Ba2ZrTiO6 (Fm-3m) | WC (remark: doubtful: it includes the strain energy of another functional's geometry) | structural energy difference relative to the P4/mmm form -11.27 meV atom⁻¹
ordered Ca0.5Sr0.5SnO3 (Amm2, #38) | r2SCAN+D3(BJ) (remark: doubtful: it includes the strain energy of another functional's geometry) | structural energy difference relative to the P4/mmm form -1.62 meV atom⁻¹
O6 Ru1 Sr2 Zr1 (I4/m, #87) | r²SCAN (remark: doubtful: it includes the strain energy of another functional's geometry) | structural energy difference relative to the P4/mmm form -52.53 meV atom⁻¹
ordered Hf0.5Zr0.5O2 (I4_1/a, #88) | MACE-MPA-0 (machine-learned potential) | structural energy difference relative to the P4/mmm form -32.56 meV atom⁻¹